First-principles data

Task: estimate the DFT-r2SCAN result for Sr3La2As4 (C2/m, no. 12).
Answer: volume 32.2 Å^3/atom

Task: estimate the DFT-PBEsol result for the (311) surface of Ca2NiRh5B2 (P4/mbm).
Answer: work function φ 3.57 eV

Q: What does r²SCAN+U give for Mo2O5 (Pmmn, no. 59)?
A: The net magnetization is 0.00 Bohr magnetons per atom.

Task: estimate the DFT-r2SCAN result for Co3B7O13Br (Cc, no. 9).
Answer: formation enthalpy -2.19 eV atom⁻¹